Calculated properties

F2FeO2Sb (C2/c, #15)
functional: r²SCAN+U
density ρ: 5.17 g/cm³
energy relative to competing phases: -3 meV per atom

Cu3Ga (Fm-3m, #225)
functional: r2SCAN
density ρ: 8.89 g/cm³
energy relative to competing phases: 20 meV per atom
cohesive energy (E_coh): 3.72 eV per atom
N(E_F): 0.26 per eV per atom

BiNa2SbSe4 (C2, #5)
functional: r2SCAN
density ρ: 5.27 g/cm³
energy relative to competing phases: 17 meV per atom
cohesive energy (E_coh): 2.93 eV per atom

Fe7Mn6 (R-3m, #166)
functional: r2SCAN
density ρ: 7.17 g/cm³
energy relative to competing phases: 35 meV per atom
cohesive energy (E_coh): 3.97 eV per atom
N(E_F): 0.52 per eV per atom

AlVO4 (P3121)
functional: r²SCAN+D4
density ρ: 2.64 g/cm³

Co3H2Pt (R-3m, #166)
functional: r2SCAN
density ρ: 11.95 g/cm³
energy relative to competing phases: 130 meV per atom
cohesive energy (E_coh): 4.04 eV per atom
N(E_F): 0.52 per eV per atom

F6NOP (R3m, #160)
functional: r²SCAN+rVV10
density ρ: 2.76 g/cm³
energy relative to competing phases: -24 meV per atom
cohesive energy (E_coh): 3.96 eV per atom

HgMgNa3O6Sb (C2, #5)
functional: r2SCAN
density ρ: 5.86 g/cm³
energy relative to competing phases: 43 meV per atom
cohesive energy (E_coh): 3.84 eV per atom